Computed values

compound & symmetry & case & theory & ionization potential (IP) [eV] \\
\hline
ordered MgSe₀.₂₅Te₀.₇₅ & No. 160 & (112̄0)-oriented surface, 6.7 Å thick & PBEsol+D3(BJ) & 5.62 \\
AuHS & Aem2 & sheet, 2 layers & vdW-DF3-opt2 & 4.77 \\